Computed values

Q: What does r2SCAN molecular dynamics give for one impact of a neutral 25 eV F atom on bare Mo(110) (incident along the normal, on a line that passes 0.87 Å from Mo at the top and 0.84 Å from Mo 2.1 Å below the top, slab at 0 K, depths below the host's highest atom, negative above it) (remark: one trajectory, not a mean)?
A: The slab kinetic energy at 21.7 fs is 7.39 eV, the slab kinetic energy at 27.5 fs is 10.35 eV, the slab kinetic energy at 33.2 fs is 11.75 eV, the slab kinetic energy at 38.4 fs is 9.95 eV, the slab kinetic energy at 48.9 fs is 7.22 eV and the slab kinetic energy at 54.3 fs is 6.71 eV.

Q: What does DFT (r2SCAN) give for Ti at the (21-31) twin boundary in hcp Ru (substituting for Ru 1.6 Å from the boundary plane, one solute atom per 0.93 nm²) (remark: this method missed its lab check)?
A: The solute segregation energy, referenced to a substitutional site in bulk Ru (negative values favour segregation) is -0.36 eV.

Task: estimate the a collision-limit estimate on PBE0-D3(BJ) result for the gas-phase reaction AlF3(PMe3) → AlF3 + PMe3 (remark: not checked against measurements).
Answer: log10(k∞,max/s⁻¹) at 200 °C 0.5, log10(k∞,max/s⁻¹) at 300 °C 3.5 and log10(k∞,max/s⁻¹) at 400 °C 5.6

Task: estimate the ωB97X-D3(BJ) result for the gas-phase abstraction Ir(EtCp)(cod) + H → Ir(cyclo[C(CHCH3)CHCHCHCH])(cod) + H2 (cod: 1,5-cyclooctadiene).
Answer: ΔS‡ (298 K, 1 bar, doublet path, vs. separated reactants) -94.3 J/(mol K) and ΔE_ZPE (doublet TS minus separated reactants) -7.4 kJ/mol

Task: estimate the r2SCAN+rVV10 result for the reaction HexSH → C6H13S* + H* (by S-H scission, on the surface's metal atoms; HexSH = hexanethiol) on pristine TiN(100) (1.16 nm² surface unit cell) (remark: not checked against measurements).
Answer: energy change from isolated reactants to adsorbed products, surface annealed -1.74 eV

Q: What does LAK on r2SCAN geometries give for the 21 Ga atoms in amorphous In-Ga-Zn oxide (In:Ga:Zn = 1:3:6) (defect-free, quenched sample 3) (remark: such values missed their lab check; a learned potential made the glass)?
A: The site-averaged absolute value of C_Q for ⁷¹Ga (all Ga sites) is 14.4 MHz and the average magnitude of C_Q(⁷¹Ga) for the 19 Ga atoms bonded to 4 O is 15.2 MHz.

Q: What does r2SCAN+rVV10 give for PH₃ bound to hydroxylated monoclinic HfO₂(1̄11), areal OH densities: terminal 2.3/nm², bridging 2.3/nm² (undissociated, 0.76 molecules/nm²)?
A: The minimum P-Hf distance between adsorbate P and surface Hf is 2.88 angstrom and the largest P-H bond length change, adsorbed minus free molecule is -0.012 angstrom.

Task: estimate the LAK on r2SCAN geometries result for an In atom (bonded to 5 O; to 6 O without the defect; 2.22 Å from the defect) at an O vacancy (charge +2; the missing O was bonded to 4 In; nearest metals In at 2.1 Å, In at 2.2 Å, In at 2.4 Å, In at 2.8 Å and In at 3.6 Å) in amorphous oxide of In and Zn in the atomic ratio 5:1 (remark: such values missed their lab check, which had only other elements; a learned potential made the glass; the sign means little, as η is near 1).
Answer: ¹¹⁵In NQCC (C_Q) -234 MHz

Q: What does DD-PBE0 on HSE06 geometries give for interstitial Nb in diamond cubic Si [Fd-3m] (charge +1, spin 1, about C3v symmetry, nucleus: Si with 4 Si at 2.33 to 2.46 Å and 1 Nb at 2.44 Å, 2.44 Å from the atom with the most spin) (remark: sensitive to the k-mesh; rough, as it's sensitive to the k-mesh; the isotropic part lacks core polarization)?
A: The ²⁹Si Fermi contact term is 9.46 MHz and the anisotropic part b of the silicon-29 hyperfine interaction (where A∥ = a + 2b) is 0.20 MHz.

Q: What does DFT (r2SCAN) give for zinc blende Al₀.₇₅Sc₀.₂₅N doped with 8.33% Gd on the cation sites (fully relaxed, single Al₃₂Sc₁₂Gd₄N₄₈ SQS) (remark: the same calculation in HSE06 missed its lab check; 4f levels left out)?
A: The calculated E_g (counting any defect levels) is 3.0 eV.

Q: What does PBEsol on r2SCAN geometries give for a Ge_Si center in nickel monosilicide (NiSi) [Pnma, no. 62] (chemical potentials bounded by the elemental phases or spontaneous vacancy formation, competing compounds not considered) (remark: not checked against measurements)?
A: The solution energy of Ge under Ni-rich conditions, relative to bulk Ge is -0.65 eV and the solution energy of Ge under Si-rich conditions, relative to bulk Ge is 0.53 eV.

Q: What does optB86b-vdW on r2SCAN geometries give for AlTi₂C [P6₃/mmc, no. 194]?
A: The formation energy from the elements (against diamond) is -0.8 eV/atom.

Q: What does rev-vdW-DF2//r2SCAN+rVV10 give for tetrakis(dimethylamido)zirconium adsorbed on a full inhibitor layer of acetic acid (bound by AcOH → C2H3O2* + ½ H2; 7.4 per nm²), less one molecule per cell, on bare W(110) (1.48 nm² cell) (remark: not checked against measurements)?
A: The molecular ΔE_ads (negative for binding) is -0.46 eV.

Q: What does LAK on r2SCAN geometries give for aluminum-doped P6₃mc ZnO with 2.08% substitution on the zinc sublattice (8.8×10²⁰ dopant atoms/cm³) (periodically doped with neutral impurities, r2SCAN cell parameters from before doping, excluding SOC) (remark: not checked against measurements)?
A: The Fermi level position above the CBM (pristine host, same electron density, compensating jellium) is 1.026 eV.

Q: What does ωB97M(2)//PBE0-D3(BJ) give for the gas-phase reaction Ir(iPr-amd)3 + H2O → Ir(OH)(iPr-amd)2 + HiPr-amd (iPr-amd: N,N'-diisopropylacetamidinato) (remark: not checked against measurements)?
A: The ΔH(298 K) of reaction is 129.4 kJ/mol.

Q: What does HSE06 (partly with r2SCAN force constants) + T-matrix and Boltzmann transport give for interstitial Zn in zinc-blende GeSi [F-43m] (ordered model, neutral, 1e20 defects/cm³) (remark: the same calculation in r2SCAN missed its lab check; from a small supercell, whose images affect the defect strongly; the real, disordered material conducts heat much less well)?
A: The lattice thermal conductivity suppression (1 − κ_L/κ_L,0) at room temperature is 61 % and the Δ(1/κ) at room temperature is 12 m K/kW.

Q: What does PBEsol ΔSCF on r2SCAN geometries give for a vacancy of Si in beta-Si3N4 [P63/m] (charge -2, on the N site with 3 Si at 1.73 Å, atom: Si with 4 N at 1.62 to 1.77 Å, 2.9 Å from the defect) (remark: such values missed their lab check; the frozen core may make Si's shifts 10 to 20% too large)?
A: The Si 2p binding energy shift with respect to the pristine bulk is -1.88 eV.

Task: estimate the PBE0-D3(BJ)//ωB97X-D3(BJ) result for gaseous SiH(NHMe) (name: hydrido(methylamido)silicon) (remark: not checked against measurements; more diffuse functions might bind the anion more; the ion is at best metastable).
Answer: adiabatic electron affinity EA_ad 0.09 eV and vertical detachment energy of the anion 0.32 eV

Task: estimate the DFT (r2SCAN) result for an In atom (neighbours O at 2.08, 2.12, 2.14, 2.16 and 2.20 Å; nearest metal Zn at 3.10 Å; 2.26 Å from the defect) at an O vacancy (charge +1; the missing O was bonded to 1 In, 1 Ga and 1 Zn; nearest metals Ga at 1.6 Å, Zn at 1.7 Å, In at 2.3 Å, Zn at 3.4 Å and In at 3.5 Å) in amorphous In-Ga-Zn oxide (In:Ga:Zn = 5:1:3) (remark: a learned potential made the glass; it may ionize in a larger cell; this form is never the stable one in HSE06).
Answer: s contribution to the local spin moment in the PAW sphere -0.001 electrons, p-projected spin density integrated over the atomic PAW sphere -0.001 electrons and d component of the site-projected spin magnetisation (PAW sphere) 0.002 electrons

Task: estimate the r2SCAN ΔSCF on r2SCAN+rVV10 geometries result for a surface Ti atom (bonded to 7 Si, and to Cl and Al of the adsorbate; level with the adsorbate-free surface's top heavy atom) beside intact adsorbed AlCl3 on pristine C54 TiSi₂(001) (areal coverage of 0.64 per square nanometer) (remark: its lab check passed, but had no case like this; the thin slab distorts; the surface is metastable, as it has a lower form; at best metastable, as a reacted form is lower; a bond of the surface opens).
Answer: Ti 2p3/2 binding energy shift relative to the substrate peak 0.64 eV, initial-state contribution to the substrate-referenced titanium 2p3/2 binding-energy shift 1.00 eV and Ti 2p3/2 XPS shift due to final-state effects, measured from the substrate's own peak -0.36 eV

Task: estimate the ωB97M(2) with measured sublimation enthalpies and rev-vdW-DF2's formation energy of the solid result for the reaction Ta(CH3)3Cl2(g) + 4 [Al(CH3)2Cl]2(g) → Al3Ta(s) + 5 Al(CH3)Cl2(g) + 14 CH3(g) (remark: the same calculation in ωB97M-V missed its lab check).
Answer: reaction enthalpy at 298 K 28.06 eV

Q: What does RPBE//rev-vdW-DF2 give for the reaction Rh(cod)(Cp)* → Rh(Cp)* + cod* on Rh(111) precovered with 5.1 O per nm² (1.57 nm² cell, cod: 1,5-cyclooctadiene) (remark: DFT didn't follow the whole path; the clean surface's value is doubtful)?
A: The change in transition-state energy from the clean surface, with both energies relative to the gas is -0.04 eV.

Q: What does HSE06 ΔSCF on r2SCAN geometries give for the (Ga_Al–V_N) defect complex in wurtzite aluminium nitride [P6₃mc, no. 186] (charge +1, atom: Ga with 3 N at 1.96 to 1.97 Å, part of the defect) (remark: such values missed their lab check, which had only other elements)?
A: The Ga 2p BE shift referenced to the gallium-on-aluminum defect with charge 0 is 0.56 eV.

Q: What does hybrid DFT (HSE06) give for monolayer penta-PdSe₂ (free-standing) containing H_Se (remark: such sites, shapes and spins missed their lab check)?
A: The H Bader charge, charge state 0 is -0.07 e, the total spin moment, charge state -1 is 0.0 μB, the nearest-neighbor distance of the H atom (to Pd) in the -1 charge state is 1.66 angstrom and the H Bader charge, charge state -1 is -0.11 e.